Simulation summary

Compound; Symmetry; Case; Functional; Remark; Result
NbMoC2; P4/mmm; -; SCAN; -; "density of states within about 0.2 eV of the Fermi level 0.456 states/eV per atom; mean Fermi velocity 6.919 10⁵ m/s"
high quartz (SiO2); -; +1.5% biaxial strain in the (10-10) plane; GGA-PBE; doubtful; energy relative to the unstrained cell 3.876 meV/atom